Simulation summary

With mBJ, we obtain for rhombohedral KGeI3 (R3m) a reciprocal of the direction-averaged inverse hole effective mass of 0.202 mₑ.
Calculations on trigonal ScY3O6 (P-3m1) with r2SCAN+rVV10 (remark: doubtful) yield a reciprocal of the direction-averaged inverse hole effective mass of 2.392 mₑ.
Calculations on trigonal Ga2AlPAs2 (P3m1) with DFT-PBE yield a reciprocal of the direction-averaged inverse hole effective mass of 0.130 mₑ, a polycrystalline shear modulus in the Voigt-Reuss-Hill approximation of 43.34 GPa, an E_VRH of 107.3 GPa, an elastic stiffness constant C11 of 134.2 GPa and an elastic stiffness constant C12 of 40.16 GPa.
Calculations on rhombohedral ordered MgTe0.25Se0.75 (R3m) (under biaxial strain of -3% in the (0001) plane, other dimensions fixed) with DFT (LDA) yield a reciprocal of the direction-averaged inverse hole effective mass of 0.424 mₑ, an energy difference ΔE with respect to the unstrained lattice of 17.34 meV/atom and a mean in-plane stress σ∥ (positive = tensile) of -3.580 GPa.
Calculations on GeSi4 (R3m) (+3% uniaxial strain along [0001]) with GFN1-xTB (tight binding) yield a reciprocal of the direction-averaged inverse hole effective mass of 0.279 mₑ, an energy difference ΔE with respect to the unstrained lattice of 8.153 meV/atom and a uniaxial tensile stress (negative in compression) of 3.853 GPa.
With revTPSS, we obtain for Na2FeO3 (Cmc21) (+0.5% biaxial strain in the (001) plane) a reciprocal of the direction-averaged inverse hole effective mass of 1.958 mₑ and a maximum atom-resolved spin moment of 2.746 μ_B.
With DFT-PBE, we obtain for a free-standing 2D crystal of ordered ZrS0.5Se1.5 (remark: doubtful) a reciprocal of the direction-averaged inverse hole effective mass of 1.452 mₑ.
With DFT-PBEsol, we obtain for tetragonal Hf3SnS8 (I-42m) a reciprocal of the direction-averaged inverse hole effective mass of 0.548 mₑ.